A Zn atom (bonded to 5 O; 3.44 Å from the defect) at an O vacancy holding one H (charge +1; as H on metal; the missing O was bonded to 2 In and 1 Ga; nearest metals Ga at 1.9 Å, In at 2.0 Å, In at 2.4 Å, Ga at 3.3 Å and Zn at 3.4 Å) in a-InGaZnO4 (cooling rate 3 K/ps) was studied in LAK on r²SCAN geometries (remark: such values missed their lab check; a learned potential made the glass), where its ⁶⁷Zn quadrupole coupling constant (C_Q) equals -21.6 MHz. Within r²SCAN, N on the O site (NO) in m-HfO2 (3-coordinate O site, mean O–Hf bond length 2.08 Å, spin-only moments 1 μB (charge +4) and 0 μB (charge +3), charge +3 in a higher-lying local minimum) (remark: it has rearranged away from the named sites; one charge is never the lowest (negative U); the host also self-traps holes; such energies were too low in their lab check) is found to have a vertical photoionization energy for hole emission from charge state +4 of 2.54 eV. Within r²SCAN+rVV10, a gain peak (mostly the symmetric C-H stretch of CH3 bonded to N) in the infrared difference spectrum (after less before, reacting groups only, field normal to the surface, 20 cm-1 line width) of the step O-H* + HfCp(NMe2)3 → O-Hf(C5H5)(NMe2)2* + HNMe2 on α-cristobalite SiO2(101) with 4.9 single silanols per nm² (1.6 nm² cell) (remark: not checked against measurements; the product may have lower forms) is found to have an IR band strength gained per cell, quoted for a single line with the same peak height of 40 km/mol. Within RPBE on r²SCAN geometries, Rh on Cu's site in amorphous Cu50Zr50 (mean over sites) (remark: not checked against measurements; a learned potential made the glass; some hops end in hardly any well; sites were chosen for an easy hop of the host's atom) is found to have an energy barrier for hopping into an adjacent Cu vacancy of 0.82 eV. Er on the Si site (ErSi) in alpha-Si3N4 (at the 6c position, 4 × N at ⟨d⟩ = 1.74 Å) was studied in r²SCAN with HSE06 band edges (remark: a charge may not be stable; such peaks were too low in GaN; this method missed its lab check on levels), where its peak emission energy E_em for electron capture at charge 0 (if radiative) equals 2.79 eV. The Ru interstitial (Ru_i) in c-Si (charge +1, spin 1/2, about D2d symmetry, nucleus: Si with 4 Si at 2.35 to 2.38 Å and 1 Ru at 2.77 Å, 2.77 Å from the atom with the most spin, mean of 2 alike) was studied in PBEsol on HSE06 geometries (remark: rough, as it's sensitive to the k-mesh; the isotropic part lacks core polarization), where its ²⁹Si isotropic hf coupling (A_xx + A_yy + A_zz)/3 equals -0.81 MHz and its ²⁹Si anisotropic hyperfine parameter b (with A∥ = a + 2b) equals -2.45 MHz. Within transition-state theory on r²SCAN+rVV10, the reaction HfCp(NMe2)3 → C11H22HfN3* + H* (by C-H scission; HfCp(NMe2)3 = (cyclopentadienyl)tris(dimethylamido)hafnium) at a full inhibitor layer of ethanethiol (bound by EtSH → C2H5S* + ½ H2; 6.3 per nm²), less one molecule per cell, on bare Ru(0001) (1.57 nm² cell, gas at 10 Pa) (remark: not checked against measurements; an unconfirmed saddle; assumes that the H is carried off; other bonds change too; the inhibitors move aside, over an unknown barrier; with estimated vibrations) is found to have a log10 of the net turnover frequency in s⁻¹ at 150 °C, neglecting competing reactions of -20.4, a log10 of the net turnover frequency in s⁻¹ at 250 °C, neglecting competing reactions of -17.9 and a log10 of the net turnover frequency in s⁻¹ at 350 °C, neglecting competing reactions of -16.1. An O atom (bonded to 2 In and 1 Zn; 2.03 Å from the defect) at interstitial H (charge -1; as a hydroxyl; nearest metals Zn at 2.4 Å, Ga at 2.5 Å, Zn at 2.6 Å, In at 2.8 Å and In at 3.0 Å) in amorphous InGaZnO_x (In/Ga/Zn molar ratio 5/1/6) was studied in HSE06 on r²SCAN geometries (remark: such values missed their lab check; a learned potential made the glass; it may ionize in a larger cell; metals trap two of the electrons, and in HSE06 such forms are almost never as stable as charge +1), where its ¹⁷O quadrupole coupling C_Q (eQV_zz/h) equals 4.22 MHz. A surface Mo atom (bonded to 10 Mo, and to Si of the adsorbate; 0.1 Å below the adsorbate-free surface's top heavy atom) beside the adsorbed product of the step SiCl4 → SiCl3* + Cl* on pristine molybdenum (110) substrate (surface coverage 0.89 nm⁻²) was studied in r²SCAN on r²SCAN+rVV10 geometries (remark: the product may have lower forms), where its ground-state q_Bader(Mo) equals -0.07 e and its atoms-in-molecules (AIM) charge on Mo with the core vacancy present and its charge counted equals -0.57 e. Within rev-vdW-DF2, the reaction MoI4* + SiI3* → MoI3* + SiI4* on the Si-terminated Mo3Si(110) surface (remark: this method puts whole depositions too far uphill) is found to have a ΔE of reaction with adsorbates at infinite separation of -0.31 eV.